DFT results

With DFT (r2SCAN), we obtain for Ga on In's site near the interface of amorphous HfO2 on amorphous In2O3 (3.1 Å into the amorphous In2O3 from interface 1) (remark: one site in one model; the glass itself may hold the carrier; the same calculation in HSE06 missed its lab check) a +2/0 CTL referenced to the VBM of amorphous In2O3 of 0.77 eV.